| Compound | Case | Functional | Remark | Result |
|---|---|---|---|---|
| *HfNCl3 → *HfNCl2 + *Cl on the Hf/N-terminated HfN(100) facet | - | rev-vdW-DF2 | this method puts whole depositions too far uphill; the program warned about an electronic state | ΔE of reaction with adsorbates at infinite separation 0.38 eV |
| the reaction CH2C(C)CH2* → CH2CC* + CH2* on Al-terminated RuAl(100) | - | optB88-vdW//rev-vdW-DF2 | not checked against measurements | ΔE of reaction with adsorbates at infinite separation 1.05 eV |
| bare Mo(110) | reaction InMe3 → InMe2* + Me* (InMe3 = trimethylindium) at a full inhibitor layer of (dimethylamino)trimethylsilane (bound by SiMe3(NMe2) → SiC5H14N* + ½ H2; 2.0 per nm²), less one molecule per cell,, 1.54 nm² cell | r2SCAN+rVV10 | not checked against measurements; other bonds change too | energy of the adsorbed products relative to the separated reactants -4.12 eV |
| amorphous SiO2 film surface with an areal OH density of 4.1/nm² | reaction [C2F3O2]* + Hf(NMe2)4 → NMe2* + [C2F3O2]Hf(NMe2)3 (Hf(NMe2)4 = tetrakis(dimethylamido)hafnium) at a full inhibitor layer of CF3COOH (bound by CF3COOH + OH* → C2O2F3* + H2O; 3.4 per nm²), 1.45 nm² of surface per supercell | optB88-vdW//r2SCAN+rVV10 | not checked against measurements; one patch of a glass that a learned potential made; the by-product is still bonded; the slab has a lower form | energy of the intermediate complex still containing the by-product with respect to the isolated reactants -1.30 eV |
| cyclo[CCHCHCHCH](ads) → CHCHCHCHC(ads) on Ir(111) | - | optB88-vdW//rev-vdW-DF2 | not checked against measurements | ΔE of reaction with adsorbates at infinite separation -0.73 eV |
| surface reaction Ru(CH2CHCH2)2(ads) + H(ads) → Ru(CH2CHCH2)(ads) + CH3CHCH2(ads) on Ru(0001) | - | r2SCAN+rVV10//rev-vdW-DF2 | this method puts whole depositions too far uphill | ΔE of reaction with adsorbates at infinite separation 0.38 eV |
| CHCN(ads) → CH(ads) + CN(ads) on NiSi2(111) with Si termination | - | r2SCAN+rVV10//rev-vdW-DF2 | not checked against measurements | ΔE of reaction with adsorbates at infinite separation 1.02 eV |
| surface step SiIOC(CH3)(CHC(CH3)(O))* → SiOC(CH3)(CHC(CH3)(O))* + I* on the Si-terminated CoSi2(111) surface | - | rev-vdW-DF2 | not checked against measurements | ΔE of reaction with adsorbates at infinite separation 0.07 eV |
| the reaction CH3O* → HCHO* + H* on Mo/N-terminated β-Mo2N(001) | - | r2SCAN+rVV10//rev-vdW-DF2 | not checked against measurements | ΔE of reaction with adsorbates at infinite separation -0.34 eV |
| scission of surface-bound CH3NH into surface-bound CH3 and NH on the Al/Ni termination of NiAl(110) | - | r2SCAN+rVV10//rev-vdW-DF2 | not checked against measurements | ΔE of reaction with adsorbates at infinite separation -0.22 eV |
| Rh(C2H5)(PF3)2* → Rh(C2H4)(PF3)2* + H* on Rh(111) | - | optB88-vdW//rev-vdW-DF2 | this method puts whole depositions too far uphill | ΔE of reaction with adsorbates at infinite separation -0.19 eV |
| amorphous TiO2 film surface with an areal OH density of 4.1/nm² | reaction Ru(cymene)(chd) → Ru(cymene)* + chd (Ru(cymene)(chd) = (1,3-cyclohexadiene)(p-cymene)ruthenium), 1.46 nm² of surface per supercell | HSE06-D3(BJ)//r2SCAN+rVV10 | not checked against measurements; one patch of a glass that a learned potential made | energy of the adsorbed products relative to the separated reactants -0.47 eV; reaction energy including product desorption, relative to the separated reactants 0.57 eV; desorption energy of the gaseous by-product 1.04 eV |